DFT results

rutile-phase TiO2, (101) film at -0.5% biaxial strain, space group P21/c, the ideal rutile cell's axes, single domain at 0 K and fixed strain; PBEsol (remark: the same calculation in r2SCAN+rVV10 missed its lab check; its symmetry isn't settled; undoped rutile TiO2 comes out much too soft); permittivity between fields of ±1 MV/cm (normal to the film) 346; polarization induced by 1 MV/cm (normal to the film) 30.57 μC/cm²; energy density stored at 1 MV/cm (normal to the film) 10.64 J/cm³
Be-doped rock-salt MgO (1 Be replacing Mg in 16 formula units), (001) film at -2% biaxial strain, space group Cm, pseudocubic axes a ≤ b, single domain at 0 K and fixed strain; r2SCAN+rVV10 with PBEsol's Born charges and ε∞ (remark: not checked against measurements; r2SCAN+rVV10 misses the rise in permittivity seen in real (Be,Mg)O films); permittivity between fields of ±1 MV/cm (normal to the film) 11.9; polarization induced by 1 MV/cm (normal to the film) 0.96 μC/cm²; energy density stored at 1 MV/cm (normal to the film) 0.48 J/cm³
rutile TiO2 with 1 Si for Ti in 8 formula units, (110) film at 0% biaxial strain, space group C2/m, the ideal rutile cell's axes a ≤ b, single domain at 0 K and fixed strain; r2SCAN+rVV10 with PBEsol's Born charges and ε∞ (remark: this method missed its lab check; for one orientation of the dopants; undoped rutile TiO2 comes out much too soft); permittivity between fields of ±1 MV/cm (normal to the film) 80.3; polarization induced by 1 MV/cm (normal to the film) 7.03 μC/cm²; energy density stored at 1 MV/cm (normal to the film) 3.54 J/cm³
TiO2 (anatase, 8 f.u.) with Ti partially replaced by 1 Ga and 1 P, lowest-energy arrangement identified, zero stress, space group P1, ideal anatase setting with a ≤ b, monodomain, clamped (constant-strain) response at 0 K; r2SCAN+rVV10 with PBEsol's Born charges and ε∞ (remark: this method missed its lab check); permittivity between fields of ±1 MV/cm (along b) 34.8; polarization induced by 1 MV/cm (along b, in the stiffer sense) 2.98 μC/cm²; energy density stored at 1 MV/cm (along b, in the stiffer sense) 1.49 J/cm³; polarization induced by 1 MV/cm (along b, in the softer sense) 3.01 μC/cm²; energy density stored at 1 MV/cm (along b, in the softer sense) 1.50 J/cm³
perovskite CaZrO3, (001) film at -3% biaxial strain, space group P21/m, pseudocubic axes a ≤ b, single domain at 0 K and fixed strain; LDA (remark: not checked against measurements); permittivity between fields of ±1 MV/cm (normal to the film) 37.7; polarization induced by 1 MV/cm (normal to the film) 3.25 μC/cm²; energy density stored at 1 MV/cm (normal to the film) 1.61 J/cm³
TiO2 in the rutile structure with Ti partially replaced by Sc and Ta (1 and 1, respectively, in 8 formula units), stress-free monoclinic cell (Cm), most stable ordering examined, axes of the rutile prototype with a ≤ b, constant-strain values for one domain at 0 K; LDA (remark: the same calculation in r2SCAN+rVV10 missed its lab check; functionals give different space groups; the cell is polar, so this may be a frozen ferroelectric's response; undoped rutile TiO2 comes out much too soft); permittivity between fields of ±1 MV/cm (along b) 177; polarization induced by 1 MV/cm (along b, in the stiffer sense) 13.69 μC/cm²; energy density stored at 1 MV/cm (along b, in the stiffer sense) 6.03 J/cm³; polarization induced by 1 MV/cm (along b, in the softer sense) 17.42 μC/cm²; energy density stored at 1 MV/cm (along b, in the softer sense) 6.21 J/cm³
In-doped anatase TiO2 with 2 In on the Ti sublattice and 2 H at interstitial sites per 8 f.u., lowest-energy arrangement identified, zero stress, space group P1, ideal anatase setting with a ≤ b, monodomain, clamped (constant-strain) response at 0 K; LDA (remark: the same calculation in r2SCAN+rVV10 missed its lab check); permittivity between fields of ±1 MV/cm (along b) 48.5; polarization induced by 1 MV/cm (along b, in the stiffer sense) 4.17 μC/cm²; energy density stored at 1 MV/cm (along b, in the stiffer sense) 2.06 J/cm³; polarization induced by 1 MV/cm (along b, in the softer sense) 4.23 μC/cm²; energy density stored at 1 MV/cm (along b, in the softer sense) 2.09 J/cm³
Al-doped anatase TiO2 with 2 Al substituting for Ti and 1 oxygen vacancy per 8 formula units, lowest arrangement found, (001) film at 0% biaxial strain, space group P-1, the ideal anatase cell's axes a ≤ b, single domain at 0 K and fixed strain; r2SCAN+rVV10 with PBEsol's Born charges and ε∞ (remark: this method missed its lab check; the anatase cell is partly reconstructed); permittivity between fields of ±1 MV/cm (normal to the film) 18.2; polarization induced by 1 MV/cm (normal to the film) 1.52 μC/cm²; energy density stored at 1 MV/cm (normal to the film) 0.76 J/cm³
rutile TiO2 with 1 Ca_Ti and 1 V_O per 12-f.u. cell, configuration: lowest energy found, geometry: stress-free, space group: P1, axes: ideal rutile with a ≤ b, single domain, 0 K, fixed strain; PBEsol (remark: the same calculation in r2SCAN+rVV10 missed its lab check; the rutile cell is partly reconstructed; the rutile cell can't hold a distortion that may lower it; functionals disagree on whether it's polar; seems to include a switch that may be irreversible; the cell is polar, so this may be a frozen ferroelectric's response; undoped rutile TiO2 comes out much too soft); permittivity between fields of ±1 MV/cm (along c) 235; polarization induced by 1 MV/cm (along c, in the stiffer sense) 10.78 μC/cm²; energy density stored at 1 MV/cm (along c, in the stiffer sense) 4.70 J/cm³; polarization induced by 1 MV/cm (along c, in the softer sense) 30.58 μC/cm²; energy density stored at 1 MV/cm (along c, in the softer sense) 12.69 J/cm³
rutile-type TiO2 with 1 Zn on the Ti sublattice and 2 F on the O sublattice per 8-formula-unit cell, lowest arrangement found, stress-free, space group C2/m, the ideal rutile cell's axes a ≤ b, single domain at 0 K and fixed strain; PBEsol (remark: the same calculation in r2SCAN+rVV10 missed its lab check; undoped rutile TiO2 comes out much too soft); permittivity between fields of ±1 MV/cm (along b) 116; polarization induced by 1 MV/cm (along b) 10.19 μC/cm²; energy density stored at 1 MV/cm (along b) 4.28 J/cm³
Ruddlesden-Popper phase Ba3Hf2O7, stress-free, space group I4/mmm, the ideal Ruddlesden-Popper cell's axes a ≤ b, single domain at 0 K and fixed strain; LDA (remark: not checked against measurements); permittivity between fields of ±1 MV/cm (along b) 39.7; polarization induced by 1 MV/cm (along b) 3.43 μC/cm²; energy density stored at 1 MV/cm (along b) 1.71 J/cm³
perovskite-phase BaZrO3, film orientation: (001), biaxial strain: -1%, space group: I4/mcm, axes: pseudocubic with a ≤ b, single domain, fixed strain, 0 K; LDA (remark: not checked against measurements); permittivity between fields of ±1 MV/cm (normal to the film) 48.5; polarization induced by 1 MV/cm (normal to the film) 4.21 μC/cm²; energy density stored at 1 MV/cm (normal to the film) 2.11 J/cm³